Computed values

PBE0-D3(BJ)//ωB97X-D3(BJ) run on gaseous Mo(OMe)3⁻, triplet, anion of: trimethoxomolybdenum (remark: the singlet is spin-contaminated, so the true gap is probably about twice this) finished: Eel(S = 0) − Eel(S = 1) = 0.41 eV
r2SCAN+rVV10//rev-vdW-DF2 run on reaction Al(dmap)(CH3)2* → Al(CH3)2* + dmap* on Al/Ni-terminated NiAl(110), dmap: 1-dimethylamino-2-propoxide (remark: this method puts whole depositions too far uphill) finished: reaction energy for separately adsorbed reactants and products = 0.33 eV
rev-vdW-DF2 run on reaction 28 TiAl(s) + Al(C2H5)3(g) → 29/2 TiAl2(s) + 15/2 TiH2(s) + 6 TiC(s) (remark: this method missed its lab check, putting depositions too far uphill) finished: reaction energy (electronic) = -17.39 eV, ΔrG at 200 °C, pi = 1 bar for every gas = -15.99 eV, ΔrG at 300 °C, pi = 1 bar for every gas = -15.47 eV, ΔrG at 400 °C, pi = 1 bar for every gas = -14.96 eV
r2SCAN+rVV10 run on amorphous InGaZnO4 with 6.9×10¹⁴ OH/cm², reaction O-H* + O-SiH2(NHtBu)* → (O)2SiH2* + tBuNH2 (later ligand exchange; following O-H* + SiH2(NHtBu)2 → O-SiH2(NHtBu)* + tBuNH2; the grafted Si is bonded to one O of the surface), 1.16 nm² cell (remark: one patch of a glass that a learned potential made; the saddle covers only part of the step) finished: zero-point vibrational energy correction to the barrier height = 0.05 eV
transition-state theory on r2SCAN+rVV10 run on otherwise H-covered Ge(001)-2×1, reaction GeH4(g) → GeH3* + H* (dissociative adsorption) at the two atoms of one dimer (bare Ge and bare Ge), 2.56 nm² cell (remark: this method missed its lab check on barriers) finished: log10 r (r in s⁻¹ per free site), from the gas phase at 1 Torr and 300 °C = 0.8, log10 r (r in s⁻¹ per free site), from the gas phase at 1 Torr and 400 °C = 1.1, log10 r (r in s⁻¹ per free site), from the gas phase at 1 Torr and 500 °C = 1.4, log10(k/s⁻¹) from the adsorbed state at 300 °C = 7.5, log10(k/s⁻¹) from the adsorbed state at 400 °C = 8.2, log10(k/s⁻¹) from the adsorbed state at 500 °C = 8.7
harmonic transition-state theory on optB88-vdW//rev-vdW-DF2 run on CH3CH2OH* → CH3CHOH* + H* on Mo(110) precovered with 10.7 F/nm², 1.12 nm² cell (remark: the same calculation in rev-vdW-DF2 missed its lab check on clean surfaces' barriers; the layer has a lower arrangement that the search missed; the barrier may be too high, as the path starts above the reactants' lowest state; the layer rearranges into a higher form than its reference, and a lower one may exist; any barrier to entering the layer is left out) finished: log10 of the unblocked reaction probability per gas-surface encounter at 300 °C (no blocking by the layer) = -3.8
r2SCAN+rVV10//rev-vdW-DF2 run on reaction SiN(C(CH3)(NCH3))(CH3)* → Me-amd* + Si* on Si-terminated NiSi2(111), Me-amd: N,N'-dimethylacetamidinate (remark: not checked against measurements) finished: reaction energy for separately adsorbed reactants and products = -0.22 eV
HSE06 (partly with r2SCAN force constants) + T-matrix and Boltzmann transport run on zincblende InP (#216), point defect C_P, charge -1, no free-carrier scattering, 1e20 defects/cm³ (remark: the same calculation in r2SCAN missed its lab check on dopants that give free carriers; the defect's scattering is probably a little low) finished: lattice thermal conductivity κL at 300 K for a boundary mean free path of 20 nm = 4.20 W m⁻¹ K⁻¹, lattice thermal conductivity κL at 300 K for a boundary mean free path of 100 nm = 10.5 W m⁻¹ K⁻¹, lattice thermal conductivity κL at 300 K for a boundary mean free path of 1000 nm = 25.5 W m⁻¹ K⁻¹
r2SCAN+rVV10 run on wurtzite ZnO with 8.33% Be on the cation sublattice, stress-free, one quasi-random Zn44Be4O48 cell finished: mean atomic charge of Zn from Bader analysis = 1.29 e, mean atomic charge of Be from Bader analysis = 1.77 e, mean atomic charge of O from Bader analysis = -1.33 e
r2SCAN ΔSCF on r2SCAN+rVV10 geometries run on hydroxylated m-HfO2(-111) slab with 2.3 singly coordinated and 2.3 bridge-bonded OH groups per nm² of surface, O atom (bonded to C, and to Hf of the surface; accepting an H bond from O) of intact adsorbed acetylacetone (enol), coverage 0.76 per nm² (remark: not checked against measurements; at best metastable, as a reacted form is lower; a bond of the surface opens) finished: O 1s binding energy shift relative to O bonded to C in gas-phase acetylacetone = -1.06 eV, initial-state part of the O 1s shift (relative to O bonded to C in gaseous Hacac) = 0.26 eV, final-state (screening) part of the O 1s shift (relative to O bonded to C in gaseous Hacac) = -1.32 eV
PBEsol run on Ru (#194), [-12-10] step on the (10-10) surface, unreconstructed, terrace ending in a close pair of planes, one layer high, from the vicinal (30-31) surface with terraces 12.7 Å wide, lowest-energy edge termination in PBEsol, whose least coordinated atom is Ru with 8 neighbours, mean over the Ru atoms with 10 neighbours within 3.15 Å finished: outward displacement from the bulk position normal to the vicinal surface = -0.01 Å, average relative bond-length change Δd/d_bulk = -0.6 %, centre of the occupied d band (εd − EF) = -3.01 eV
r2SCAN+rVV10 run on 2×1-reconstructed (100) face of silicon with one hydrogen atom chemisorbed on every dimer atom, band of the antisymmetric C-H stretch of CH2 bonded to C and N (one mode per cell) at the reacting site after the step Si-H* + Hf(NEtMe)4 → Si-Hf(NEtMe)3* + HNEtMe, 1.2 nm² cell (remark: the product may have lower forms) finished: avg. bond length (stretching bonds) = 1.105 Å, Cartesian IFC between the bonded atoms in the bond direction = 26.6 eV/Å²
r2SCAN on r2SCAN+rVV10 geometries run on SiOₓ (amorphous, x = 1.75, cell formula Si40O70), reaction Si-O + NH3 → Si-NH2 + H-O of one molecule with one Si-O bond, mean over 3 typical bonds (remark: the same calculation in r2SCAN+rVV10 missed its lab check on reaction energies; the glass is a bond-switching model; at some sites the attacked bond doesn't fully break) finished: reaction energy ΔE referenced to the isolated molecule and the bare glass, negative if favorable = 1.37 eV
r2SCAN+rVV10//rev-vdW-DF2 run on reaction 1/2 [Cu(iPr-amd)]2(g) + 3 Al(CH3)3(g) + 7/2 H2(g) → CuAl2(s) + Al(iPr-amd)(CH3)2(g) + 7 CH4(g), iPr-amd: N,N'-diisopropylacetamidinate (remark: this method missed its lab check, putting depositions too far uphill) finished: reaction energy (electronic) = -7.79 eV, ΔrG at 200 °C, pi = 1 bar for every gas = -7.14 eV, ΔrG at 300 °C, pi = 1 bar for every gas = -7.13 eV, ΔrG at 400 °C, pi = 1 bar for every gas = -7.10 eV
ωB97X-D3(BJ) run on gaseous PCl2(NEt2)⁺, doublet, cation of: dichloro(diethylamino)phosphine (remark: the ion is at best metastable) finished: zero-point energy correction = 3.946 eV
r2SCAN+rVV10 run on Ge-substituted Pca2₁ Hf0.5Zr0.5O2, 6.25% of cation sites, (001) film at -3% biaxial strain, one quasi-random Hf15Zr15Ge2O64 cell finished: mean atomic charge of Ge from Bader analysis = 2.50 e, mean atomic charge of Hf from Bader analysis = 2.72 e, mean atomic charge of Zr from Bader analysis = 2.69 e, mean atomic charge of O from Bader analysis = -1.35 e
r2SCAN+rVV10 run on InMe3 adsorbed on hydroxylated anatase TiO2(001), with 4.7 terminal OH per nm², coverage 0.78 per nm², intact (remark: not checked against measurements; the real surface's reconstruction is left out) finished: ΔE_ads (negative means binding) = -0.98 eV
RPBE//r2SCAN+rVV10 run on clean Si(001)-(2×1) surface with Ge as the topmost atomic layer, reaction AsH3(g) → AsH2* + H* (dissociative adsorption) at the two atoms of one dimer (bare Ge and bare Ge), 2.36 nm² cell (remark: r2SCAN+rVV10 missed its lab check on barriers) finished: activation energy from the adsorbed state = 0.73 eV, transition state energy with respect to the isolated reactants = 0.50 eV, ΔE‡_rev = 1.54 eV
PBE0-D3(BJ)//ωB97X-D3(BJ) run on the product complex of the gas-phase silylation CuCl + Si2Cl6 → Cu(SiCl3) + SiCl4, singlet (remark: not checked against measurements) finished: ΔH(298 K) relative to separated reactants = -91.5 kJ/mol
harmonic transition-state theory on r2SCAN+rVV10//rev-vdW-DF2 run on AlH3Br + ScBr2 → AlH2Br + ScHBr2 reaction with all species adsorbed on Al/Sc-terminated Al3Sc(111) (remark: the same calculation in rev-vdW-DF2 missed its lab check on barriers; further bonds break past the saddle) finished: log10 of the reverse rate coefficient in s⁻¹ per surface site at 300 °C, for unit coverages of the reacting species = 9.2
rev-vdW-DF2 on r2SCAN+rVV10 geometries run on amorphous ZrSiO4 network, reaction Si-O + H2O → Si-OH + H-O of one molecule with one Si-O bond, at one 1.62 Å bond picked for a low product, with the attacked Si bonded to 4 O, and the leaving O to 1 Si and 2 Zr at angles of 90° and 171° to the bond (remark: barely checked against measurements; a learned potential made the glass; other bonds change too; probably about 0.2 eV too low, to judge by coupled cluster on molecules; the search is unsure in glasses with a metal; includes the molecule's move from another atom, where it may react more easily; the attacked bond doesn't fully break; a higher saddle may lie on the way) finished: activation energy Ea from the lowest-energy pre-reaction state at the bond = 0.89 eV
ωB97M-V//ωB97X-D3(BJ) run on gas-phase ion-pair formation e⁻ + As(NMe2)2 → As(NMe2)⁺ + NMe2⁻ + e⁻ (remark: not checked against measurements) finished: thermodynamic threshold (T = 0 K) = 8.70 eV
r2SCAN on HSE06 geometries run on alpha-quartz SiO2 (P3221), As on Si's site next to Ge on Si's site, charge 0, spin 1/2, about C1 symmetry, nucleus: O with 1 Si at 1.63 Å and 1 As at 1.73 Å, 1.73 Å from the atom with the most spin (remark: this charge is never the stable one) finished: ¹⁷O quadrupolar coupling constant CQ = -7.59 MHz, N↑ − N↓ in the atom's Voronoi cell = 0.028 electrons
CCSD(T)//ωB97X-D3(BJ) run on the gas-phase dissociation CF2ClI → CF2I + Cl (remark: not checked against measurements) finished: bond cleavage energy at 0 K = 3.36 eV